PBE0-D3(BJ) on r2SCAN+rVV10 geometries run on amorphous SiBCN network in which 8% of the atoms are hydrogen (simulation cell Si28B24N54C8H10), one NO molecule, at one cell's bottleneck, in a ring of 5 Si, 2 B and 7 N atoms, centred 1.27 Å from the nearest atom of the undisturbed glass, closest contact N to H 2.08 Å (remark: not checked against measurements; the glass is a bond-switching model; the search can miss sites where the gas takes an electron or reacts; for the intact gas, which may also react with the glass; a structure isn't fully relaxed; another electronic state may be lower) finished: barrier to diffusion (highest point of the easiest path through the glass, relative to the lowest site) = 1.07 eV
PBE0-D3(BJ) on r2SCAN+rVV10 geometries run on amorphous LaAlO3, one He atom, at one cell's bottleneck, in a ring of 3 Al, 1 La and 4 O atoms, centred 2.04 Å from the nearest atom of the undisturbed glass, closest contact He to O 2.20 Å (remark: not checked against measurements; a learned potential made the glass; a lower site may be missing) finished: barrier to diffusion (highest point of the easiest path through the glass, relative to the lowest site) = 0.86 eV